DFT results

Compound	Case	Theory	Result
intermediate in the aqueous cleavage of the Si-N bond of Si(OH)2F-NHSiH3 (a cluster model of silicon nitride) by HF with HCl	3 further explicit waters, etchant at 1 mol/L, its parts already together, associative path; at this point: adduct	B3LYP-D4/C-PCM	Si-N bond distance (bond to the leaving group) 1.949 angstrom
the second transition state in the aqueous cleavage of the Si-N bond of SiF3-NHSiH3 (a cluster model of silicon nitride) by water	4 further explicit waters, in pure water, associative path; at this point: H transfer	B3LYP-D4/C-PCM	Si-N bond distance (bond to the leaving group) 1.729 angstrom; modulus of the imaginary frequency ω_i 492 cm⁻¹
second intermediate in the aqueous cleavage of the Si-N bond of Si(OH)F2-NHSiH3 (a cluster model of silicon nitride) by HO2⁻ (keeping its O-O bond)	3 further explicit waters, etchant at 1 mol/L, associative path; at this point: adduct	B3LYP-D4/C-PCM	Si-N bond distance (bond to the leaving group) 1.941 angstrom
fifth transition state in the aqueous cleavage of the Si-N bond of Si(NH2)2(OH)-N(SiH3)2 (a cluster model of silicon nitride) by HF with HCl	3 further explicit waters, etchant at 1 mol/L, its parts already together, associative path; at this point: H transfer	B3LYP-D4/C-PCM	Si-N bond distance (bond to the leaving group) 1.906 angstrom; modulus of the imaginary frequency ω_i 796 cm⁻¹
first transition state in the aqueous cleavage of the Si-N bond of Si(NH2)2(OH)-N(SiH3)2 (a cluster model of silicon nitride) by two HF	3 further explicit waters, etchant at 1 mol/L, its parts already together, associative path; at this point: Si-F forms and H transfer	B3LYP-D4/C-PCM	Si-N bond distance (bond to the leaving group) 1.720 angstrom; modulus of the imaginary frequency ω_i 150 cm⁻¹; silicon–fluorine separation along the forming bond 2.345 angstrom; ∠(forming bond, bond to LG) 85 °
INT1 for aqueous H₃PO₄/H₃O⁺ cleavage of the Si-N bond in Si(NH₂)F₂-N(SiH₃)₂, a silicon nitride cluster model	3 further explicit waters, etchant at 1 mol/L, its parts already together, associative path; at this point: adduct	B3LYP-D4/C-PCM	Si-N bond distance (bond to the leaving group) 1.720 angstrom; d(Si–O) of the new bond 1.798 angstrom; angle between the newly formed bond and the leaving-group bond 92 °
second intermediate in the aqueous cleavage of the Si-N bond of Si(CH3)(NH2)2-NHSiH3 (a cluster model of SiCN) by HF with H3PO4	3 further explicit waters, etchant at 1 mol/L, its parts already together, associative path; at this point: adduct	B3LYP-D4/C-PCM	Si-N bond distance (bond to the leaving group) 1.819 angstrom; d(Si–F) of the new bond 1.703 angstrom; angle between the newly formed bond and the leaving-group bond 88 °
gas-phase ligand exchange SiH2I2 + Al(N(CH3)2)3 → SiHI2N(CH3)2 + AlH(N(CH3)2)2	-	ωB97X-D3(BJ)	Si–N internuclear separation for the new bond in the first-listed product 1.70 angstrom; Mayer bond index for the Si-N bond formed in the first product 1.25; Hirshfeld charge of Si in the first product 0.29 e; new Al–H bond length in the second product 1.58 angstrom; Mayer bond order (MBO) of the newly formed Al–H bond in the second product 0.98; Hirshfeld (stockholder) charge on the second product's Al atom 0.53 e
the second transition state in the aqueous cleavage of the Si-N bond of Si(NHSiH3)(OH)2-NHSiH3 (a cluster model of silicon nitride) by H2PO4⁻	3 further explicit waters, etchant at 1 mol/L, associative path; at this point: Si-N breaks	B3LYP-D4/C-PCM	Si-N bond distance (bond to the leaving group) 2.678 angstrom; modulus of the imaginary frequency ω_i 82 cm⁻¹
first intermediate in the aqueous cleavage of the Si-N bond of Si(NH2)(OH)2-NH2 (a cluster model of silicon nitride) by HF with H3PO4	3 further explicit waters, etchant at 1 mol/L, its parts already together, associative path; at this point: adduct	B3LYP-D4/C-PCM	Si-N bond distance (bond to the leaving group) 1.953 angstrom
initial intermediate in the rupture of the Si-N bond of Si(NH₂)₂(OH)-NHSiH₃, a molecular model of silicon nitride, by the HF₂⁻ anion in water	no further explicit waters, etchant at 1 mol/L, associative path; at this point: adduct	B3LYP-D4/C-PCM	Si-N bond distance (bond to the leaving group) 1.747 angstrom; d(Si–F) of the new bond 1.728 angstrom; angle between the newly formed bond and the leaving-group bond 90 °
third intermediate (INT3) in the aqueous cleavage of the Si-N bond of SiF₃-N(CH₃)₂, a cluster model of SiCN, by the HF₂⁻ anion	3 further explicit waters, etchant at 1 mol/L, associative path; at this point: adduct	B3LYP-D4/C-PCM	Si-N bond distance (bond to the leaving group) 1.999 angstrom